Simulation summary

cubic cobalt disilicide (Fm-3m, cubic), CaF2-type lattice under a superposed triaxial tension of 2 GPa, sheared in the (001) plane in the [110] direction, other stresses relaxed, referenced to the hydrostatic state | r2SCAN (remark: past the first instability in r2SCAN) | d(Co–Si) of the most stretched bond at shear strain γ = 14% 2.376 angstrom
cubic cobalt monosilicide (P213, cubic), B20 structure, relaxed tension in the [100] direction | r2SCAN | length of the most stretched Co–Si bond at 0% tensile strain 2.399 angstrom | length of the most stretched Co–Si bond at 1% tensile strain 2.423 angstrom | length of the most stretched Co–Si bond at 2.5% tensile strain 2.459 angstrom | length of the most stretched Co–Si bond at 5% tensile strain 2.525 angstrom | length of the most stretched Co–Si bond at 7.5% tensile strain 2.603 angstrom | length of the most stretched Co–Si bond at 10% tensile strain 2.689 angstrom